First-principles data

Task: estimate the r2SCAN+D3(BJ) result for InGa$_{2}$N$_{2}$As (P3m1).
Answer: heat of formation -0.19 eV atom⁻¹

Q: What does LDA give for ordered MoTe$_{0.25}$S$_{0.25}$Se$_{1.5}$ (Cm) (remark: doubtful: it includes the strain energy of another functional's geometry)?
A: The heat of formation is -0.70 eV atom⁻¹.

Task: estimate the PBEsol result for Cd7ZnS8 (P3m1).
Answer: heat of formation -0.65 eV atom⁻¹

Task: estimate the r2SCAN+rVV10 result for Ir$_{2}$FeTa (I-4m2) (remark: not the ground state; doubtful: it includes the strain energy of another functional's geometry).
Answer: heat of formation -0.41 eV atom⁻¹

Task: estimate the SCAN result for Cu$_{2}$SrGeP (I4mm) (remark: doubtful: it includes the strain energy of another functional's geometry).
Answer: heat of formation -0.55 eV atom⁻¹

Task: estimate the r2SCAN result for ZnPb$_{2}$SSe$_{2}$ (Imm2).
Answer: heat of formation -0.58 eV atom⁻¹

Task: estimate the HSE06 result for Ti4InSnC2 (P-6m2) (remark: doubtful: it includes the strain energy of another functional's geometry).
Answer: heat of formation -0.83 eV atom⁻¹

Q: What does LDA give for Al$_{4}$Ga$_{2}$N$_{5}$As (Cm) (remark: doubtful: it includes the strain energy of another functional's geometry)?
A: The heat of formation is -1.00 eV atom⁻¹.

Task: estimate the SCAN+rVV10 result for Ca2IrPt3 (R-3m).
Answer: heat of formation -0.97 eV atom⁻¹

Q: What does HSE06 give for PtTiSi (P6$_{3}$mc)?
A: The heat of formation is -1.07 eV atom⁻¹.

Task: estimate the r2SCAN result for Pt$_{2}$MoTa (Cmmm).
Answer: heat of formation -0.51 eV atom⁻¹

Task: estimate the mBEEF result for ordered Cd$_{0.8}$Mg$_{0.2}$Se$_{0.8}$Te$_{0.2}$ (Imm2).
Answer: heat of formation -0.78 eV atom⁻¹

Task: estimate the PBEsol result for AgIrS2 (R-3m).
Answer: heat of formation -0.17 eV atom⁻¹

Q: What does r2SCAN give for TiAg$_{2}$SeTe$_{2}$ (Cmc2$_{1}$)?
A: The heat of formation is -0.46 eV atom⁻¹.

Task: estimate the PET-OMat-S (machine-learned potential) result for AgNi$_{3}$Ru$_{2}$ (P4/mmm).
Answer: heat of formation 0.17 eV atom⁻¹

Q: What does r2SCAN give for ordered Ta$_{0.5}$Nb$_{0.5}$As$_{0.25}$Sb$_{0.75}$ (Pmm2)?
A: The heat of formation is -0.23 eV atom⁻¹.

Q: What does PBEsol give for MgCd2ZnO4 (P3m1)?
A: The heat of formation is -1.49 eV atom⁻¹.

Q: What does PBEsol give for ordered Ba$_{0.5}$Ca$_{0.5}$Y$_{2}$O$_{4}$ (F-43m)?
A: The heat of formation is -3.38 eV atom⁻¹.

Q: What does PET-OMat-S (machine-learned potential) give for AlGa$_{2}$Mo (I4/mmm)?
A: The heat of formation is -0.11 eV atom⁻¹.

Task: estimate the OFR2 result for Rh3Ru (Pm-3m).
Answer: heat of formation 0.04 eV atom⁻¹

Q: What does PBEsol give for Li2AuInCl6 (R3)?
A: The heat of formation is -1.20 eV atom⁻¹.

Q: What does MACE-MPA-0 (machine-learned potential) give for La2Rh (Pnnm)?
A: The heat of formation is -0.56 eV atom⁻¹.

Q: What does optPBE-vdW give for MgZr$_{2}$Sc (I-4m2)?
A: The heat of formation is 0.04 eV atom⁻¹.

Q: What does MACE-MPA-0 (machine-learned potential) give for ordered InSi$_{0.5}$Ge$_{0.5}$O$_{3}$ (P31m)?
A: The heat of formation is -1.84 eV atom⁻¹.

Q: What does LDA give for KRbNa2S2 (P4mm)?
A: The heat of formation is -1.19 eV atom⁻¹.

Q: What does PBEsol give for Ga$_{3}$In$_{4}$Sb$_{2}$As$_{5}$ (R3m)?
A: The heat of formation is -0.18 eV atom⁻¹.

Q: What does PET-OMAD-S (machine-learned potential) give for ordered Mg$_{0.75}$Cd$_{0.25}$Se (R-3m)?
A: The heat of formation is -1.05 eV atom⁻¹.

Task: estimate the LDA result for ZnCd$_{2}$Sn$_{2}$Te$_{5}$ (R3m) (remark: doubtful: it includes the strain energy of another functional's geometry).
Answer: heat of formation -0.13 eV atom⁻¹

Q: What does PET-MAD-S 1.6 (machine-learned potential) give for ordered Cs$_{0.2}$Rb$_{0.2}$Li$_{0.6}$I (Cm)?
A: The heat of formation is -1.66 eV atom⁻¹.

Q: What does r2SCAN+rVV10 give for NbZrTa2N4 (Pmm2)?
A: The heat of formation is -1.49 eV atom⁻¹.

Task: estimate the LAK result for NbB$_{2}$ (I4$_{1}$/amd).
Answer: heat of formation -0.72 eV atom⁻¹
Measurements on NbB2 (P6/mmm) find a formation enthalpy of -60 kcal/mol (298 K).

Task: estimate the PBEsol result for GaPd$_{2}$Sc (P4/mmm).
Answer: heat of formation -0.79 eV atom⁻¹